Calculated properties

Rb2Na2ThO4 (space group C2/m), neutral H interstitial, 27-atom cell, from the pure elements / mBEEF (remark: doubtful: it includes the strain energy of another functional's geometry) / formation energy 1.10 eV
CaLaCo₄ (space group F4̄3m, #216), neutral Co-on-Ca antisite, vs. pure elements, 24 atoms/cell / DFT-r2SCAN / formation energy 0.12 eV